Compound	Method	Remark	Result	measured
film of Pt2Si3(0001) on MoSe2(0001)	r2SCAN+rVV10	this method failed a lab check: work of separation	work of separation 0.69 J/m^2	-
Amm2 BaTiO3(010) on P42/mnm RuIn3(101)	r2SCAN+rVV10	-	work of separation 0.85 J/m^2; minimum interfacial distance 2.20 Å; interface dipole potential step ΔV -0.89 eV	-
interface between Pb(111) and rock salt-structured MgO(001)	r2SCAN+rVV10	this method failed a lab check: a work of adhesion's change between two substrates	work of separation 0.44 J/m^2; W_adh (upper limit 2 × metal surface energy) 0.44 J/m^2; contact angle θ 93 deg	Pb on MgO: work of adhesion = 0.57 J/m² ((100) face, solid metal particles, ultrahigh vacuum, adsorption calorimetry)
film of ZnSnSb2(110) on tetragonal BaTiO3(210)	r2SCAN+rVV10	-	work of separation 0.77 J/m^2; minimum interfacial distance 2.04 Å; interface dipole potential step ΔV 1.36 eV	-
interface between Ir(111) and matlockite-structured LaOCl(001)	r2SCAN+rVV10	this method failed a lab check: a work of adhesion's change between two substrates	work of separation 0.60 J/m^2; W_adh (upper limit 2 × metal surface energy) 0.60 J/m^2; contact angle θ 142 deg	-
film of AgIn5Se8(001) on BaCu2O2(001)	r2SCAN+rVV10	-	work of separation 0.90 J/m^2; minimum interfacial distance 2.20 Å; interface dipole potential step ΔV 0.92 eV	-
film of CaO2(001) on Sr3GeO(010)	r2SCAN+rVV10	-	work of separation 2.04 J/m^2; minimum interfacial distance 2.26 Å; interface dipole potential step ΔV 0.94 eV	-
film of rhombohedral Al2O3(01-12) on Ca2Si(001)	r2SCAN+rVV10	-	work of separation 1.14 J/m^2; minimum interfacial distance 2.32 Å; interface dipole potential step ΔV 0.37 eV	-
Fm-3m YP(100) on Fm-3m Cu(100)	r2SCAN+rVV10	-	work of separation 1.99 J/m^2; minimum interfacial distance 2.42 Å; contact potential difference -0.60 eV	-
I-43d Y2C3(100) on Fm-3m Al(100)	r2SCAN+rVV10	-	work of separation 1.78 J/m^2; minimum interfacial distance 2.03 Å; contact potential difference -1.26 eV	-
film of InN(11-20) on RbN3(112)	r2SCAN+rVV10	-	work of separation 0.56 J/m^2; minimum interfacial distance 2.37 Å; interface dipole potential step ΔV 1.85 eV	-
film of Ta(110) on ilmenite-type CaSnO3(10-14)	r2SCAN+rVV10	this method failed a lab check: work of separation	work of separation 3.15 J/m^2	-
I-4 ZnGa2Se4(100) on P43212 ZnP2(001)	r2SCAN+rVV10	-	work of separation 0.37 J/m^2; minimum interfacial distance 2.35 Å; interface dipole potential step ΔV 0.58 eV	-
P63/mmc Nb4AlC3(0001) on Pnma BaH2(100)	r2SCAN+rVV10	this method failed a lab check: work of separation	work of separation 1.78 J/m^2	-
interface between Au(001) and C(001) (diamond type)	r2SCAN+rVV10	this method failed its lab check	work of separation 2.37 J/m^2; W_adh (upper limit 2 × metal surface energy) 2.37 J/m^2	Au on C (diamond): work of adhesion = 0.12 J/m² (liquid metal, contact angle)
film of TiAlN2(001) [rock salt (100)] on Nb2GaC(10-10)	r2SCAN+rVV10	-	work of separation 1.86 J/m^2; minimum interfacial distance 2.25 Å; contact potential difference -2.48 eV	-
interface between AgMg(110) and molybdenum disilicide-structured MoSi2(101)	r2SCAN+rVV10	-	work of separation 2.23 J/m^2; W_adh (upper limit 2 × metal surface energy) 2.18 J/m^2; contact angle θ 0 deg; film–substrate separation 2.01 Å	-
film of PtO2(110) on InSb(110)	r2SCAN+rVV10	-	work of separation 2.04 J/m^2; minimum interfacial distance 2.12 Å; interface dipole potential step ΔV 2.75 eV	-
film of PtGe(001) on Ni3S2(10-11)	r2SCAN+rVV10	-	work of separation 1.45 J/m^2; minimum interfacial distance 2.33 Å; contact potential difference 0.06 eV	-
film of Mg2NF(001) on Ca2Si(100)	r2SCAN+rVV10	-	work of separation 1.08 J/m^2; minimum interfacial distance 2.33 Å; interface dipole potential step ΔV 0.23 eV	-
film of K2PtCl4(201) on InGaN2(110) [wurtzite (10-10)]	r2SCAN+rVV10	-	work of separation 0.52 J/m^2; minimum interfacial distance 2.59 Å; interface dipole potential step ΔV -1.21 eV	-
film of GdScO3(100) on Cu3NbS4(110)	r2SCAN+rVV10	-	work of separation 0.94 J/m^2; minimum interfacial distance 1.88 Å; interface dipole potential step ΔV -1.77 eV	-
film of HfMo2(110) on monoclinic MoO2(10-1)	r2SCAN+rVV10	-	work of separation 3.57 J/m^2; minimum interfacial distance 2.06 Å; contact potential difference -0.70 eV	-
film of RuAl(111) on SrGeTeO6(11-22)	r2SCAN+rVV10	this method failed a lab check: work of separation	work of separation 2.44 J/m^2	-
P6/mmm BaAg5(0001) on F-43m NiMnSb(100)	r2SCAN+rVV10	-	work of separation 2.23 J/m^2; minimum interfacial distance 2.50 Å; contact potential difference 0.31 eV	-
film of MgCl2(0001) on CdTe(110)	r2SCAN+rVV10	-	work of separation 0.14 J/m^2; minimum interfacial distance 3.76 Å; interface dipole potential step ΔV -0.07 eV	-
film of SrGa4(101) on PtCoO2(01-12)	r2SCAN+rVV10	-	work of separation 2.12 J/m^2; minimum interfacial distance 1.95 Å; contact potential difference -0.97 eV	-
film of WSe2(0001) on AlWO4(20-1)	r2SCAN+rVV10	-	work of separation 0.34 J/m^2; minimum interfacial distance 2.97 Å; interface dipole potential step ΔV -0.50 eV	-
film of Hf2Te(100) on ZnWO4(110)	r2SCAN+rVV10	this method failed a lab check: work of separation	work of separation 1.67 J/m^2	-
film of ZrSiO4(100) on NbO2(100)	r2SCAN+rVV10	-	work of separation 1.12 J/m^2; minimum interfacial distance 2.09 Å; interface dipole potential step ΔV 0.47 eV	-
Al(001) on B-ended HfB2(0001) (aluminium diboride structure)	r2SCAN+rVV10	-	work of separation 3.54 J/m^2; W_adh (upper limit 2 × metal surface energy) 2.39 J/m^2; contact angle θ 0 deg; film–substrate separation 1.82 Å	-
film of A15 W(111) on Sb2Te3(0001)	r2SCAN+rVV10	this method failed a lab check: work of separation	work of separation 2.95 J/m^2	-